{"compound": "GaScSe₅Sr₂", "space_group": "Cmc2₁", "method": "DFT (r2SCAN)", "bulk modulus [GPa]": 44}